Simulation summary

## Zr<sub>4</sub>SnGe (P4/mcc, no. 124), Sn-119 Mossbauer data
r2SCAN results
isomeric shift of Sn referred to CaSnO<sub>3</sub> or SnO<sub>2</sub>: 1.73 mm/s
quadrupole splitting (QS) at the Sn site: -1.48 mm/s
Sn-site V<sub>zz</sub>: 17.9 ×10²¹ V/m²
EFG asymmetry parameter η at the Sn site: 0.00

## Rb<sub>2</sub>CrSnBr<sub>6</sub> (I4/mmm, no. 139), Sn-119 Mossbauer data
r2SCAN+rVV10 results
isomeric shift of Sn referred to CaSnO<sub>3</sub> or SnO<sub>2</sub>: 3.96 mm/s
quadrupole splitting (QS) at the Sn site: -0.28 mm/s
Sn-site V<sub>zz</sub>: 3.37 ×10²¹ V/m²
EFG asymmetry parameter η at the Sn site: 0.00

## MnPd<sub>8</sub>Sn<sub>2</sub> (Immm, no. 71), Sn-119 Mossbauer data
r2SCAN results
isomeric shift of Sn referred to CaSnO<sub>3</sub> or SnO<sub>2</sub>: 1.55 mm/s
quadrupole splitting (QS) at the Sn site: 0.24 mm/s
Sn-site V<sub>zz</sub>: -2.64 ×10²¹ V/m²
EFG asymmetry parameter η at the Sn site: 0.82

## In<sub>2</sub>USnTe<sub>4</sub> (P2/m, no. 10), Sn-119 Mossbauer data
r2SCAN+rVV10 results
isomeric shift of Sn referred to CaSnO<sub>3</sub> or SnO<sub>2</sub>: 3.57 mm/s
quadrupole splitting (QS) at the Sn site: -0.32 mm/s
Sn-site V<sub>zz</sub>: 3.84 ×10²¹ V/m²
EFG asymmetry parameter η at the Sn site: 0.05

## NiSn<sub>2</sub>F<sub>6</sub> (C2/c, no. 15), Sn-119 Mossbauer data
r2SCAN results
isomeric shift of Sn referred to CaSnO<sub>3</sub> or SnO<sub>2</sub>: 3.81 mm/s
quadrupole splitting (QS) at the Sn site: 1.62 mm/s
Sn-site V<sub>zz</sub>: -19.0 ×10²¹ V/m²
EFG asymmetry parameter η at the Sn site: 0.45

## SrCa<sub>2</sub>SnN (P4/mmm, no. 123), Sn-119 Mossbauer data
r2SCAN+rVV10 results
isomeric shift of Sn referred to CaSnO<sub>3</sub> or SnO<sub>2</sub>: 1.94 mm/s
quadrupole splitting (QS) at the Sn site: 0.51 mm/s
Sn-site V<sub>zz</sub>: -6.11 ×10²¹ V/m²
EFG asymmetry parameter η at the Sn site: 0.00

## SrRh<sub>6</sub>Sn<sub>3</sub>Si (P-6m2, no. 187), Sn-119 Mossbauer data
r2SCAN results
isomeric shift of Sn referred to CaSnO<sub>3</sub> or SnO<sub>2</sub>: 1.69 mm/s
quadrupole splitting (QS) at the Sn site: -1.06 mm/s
Sn-site V<sub>zz</sub>: 12.3 ×10²¹ V/m²
EFG asymmetry parameter η at the Sn site: 0.53

## Ag7Au3Sn (P3m1), 119Sn Mössbauer spectrum
r2SCAN results
isomeric shift of Sn referred to CaSnO<sub>3</sub> or SnO<sub>2</sub>: 1.90 mm/s
quadrupole splitting (QS) at the Sn site: -0.32 mm/s
Sn-site V<sub>zz</sub>: 3.89 ×10²¹ V/m²
EFG asymmetry parameter η at the Sn site: 0.00

## Ba<sub>3</sub>Sn<sub>4</sub>Bi (I4/mcm, no. 140), Sn-119 Mossbauer data
r2SCAN results
isomeric shift of Sn referred to CaSnO<sub>3</sub> or SnO<sub>2</sub>: 2.30 mm/s
quadrupole splitting (QS) at the Sn site: -0.62 mm/s
Sn-site V<sub>zz</sub>: 7.38 ×10²¹ V/m²
EFG asymmetry parameter η at the Sn site: 0.29

## Ti2MoSn (Cmcm), 119Sn Mössbauer spectrum
r2SCAN results
isomeric shift of Sn referred to CaSnO<sub>3</sub> or SnO<sub>2</sub>: 1.51 mm/s
quadrupole splitting (QS) at the Sn site: 0.16 mm/s
Sn-site V<sub>zz</sub>: -1.78 ×10²¹ V/m²
EFG asymmetry parameter η at the Sn site: 0.64

## Ba<sub>2</sub>ZnSnSe<sub>5</sub> (Cmc2<sub>1</sub>, no. 36), Sn-119 Mossbauer data
r2SCAN+rVV10 results
isomeric shift of Sn referred to CaSnO<sub>3</sub> or SnO<sub>2</sub>: 1.49 mm/s
quadrupole splitting (QS) at the Sn site: 0.84 mm/s
Sn-site V<sub>zz</sub>: -10.1 ×10²¹ V/m²
EFG asymmetry parameter η at the Sn site: 0.25

## Ce<sub>3</sub>NiPt<sub>2</sub>Pb<sub>2</sub>Sn (Amm2, no. 38), Sn-119 Mossbauer data
r2SCAN results
isomeric shift of Sn referred to CaSnO<sub>3</sub> or SnO<sub>2</sub>: 1.82 mm/s
quadrupole splitting (QS) at the Sn site: 0.74 mm/s
Sn-site V<sub>zz</sub>: -8.06 ×10²¹ V/m²
EFG asymmetry parameter η at the Sn site: 0.82

## Cs<sub>3</sub>Np<sub>3</sub>SnSe<sub>8</sub> (R-3m, no. 166), Sn-119 Mossbauer data
r2SCAN+rVV10 results
isomeric shift of Sn referred to CaSnO<sub>3</sub> or SnO<sub>2</sub>: 2.77 mm/s
quadrupole splitting (QS) at the Sn site: 0.09 mm/s
Sn-site V<sub>zz</sub>: -1.05 ×10²¹ V/m²
EFG asymmetry parameter η at the Sn site: 0.00

## SrLa<sub>2</sub>Sn<sub>2</sub> (P4/mbm, no. 127), Sn-119 Mossbauer data
r2SCAN results
isomeric shift of Sn referred to CaSnO<sub>3</sub> or SnO<sub>2</sub>: 1.94 mm/s
quadrupole splitting (QS) at the Sn site: -0.88 mm/s
Sn-site V<sub>zz</sub>: 9.48 ×10²¹ V/m²
EFG asymmetry parameter η at the Sn site: 0.87

## Ca<sub>3</sub>Pd<sub>4</sub>Sn<sub>2</sub>P<sub>2</sub> (P-3m1, no. 164), Sn-119 Mossbauer data
r2SCAN results
isomeric shift of Sn referred to CaSnO<sub>3</sub> or SnO<sub>2</sub>: 1.96 mm/s
quadrupole splitting (QS) at the Sn site: 0.33 mm/s
Sn-site V<sub>zz</sub>: -4.03 ×10²¹ V/m²
EFG asymmetry parameter η at the Sn site: 0.00

## V2AuSn (I4/mmm), 119Sn Mössbauer spectrum
r2SCAN results
isomeric shift of Sn referred to CaSnO<sub>3</sub> or SnO<sub>2</sub>: 1.51 mm/s
quadrupole splitting (QS) at the Sn site: 1.14 mm/s
Sn-site V<sub>zz</sub>: -13.7 ×10²¹ V/m²
EFG asymmetry parameter η at the Sn site: 0.00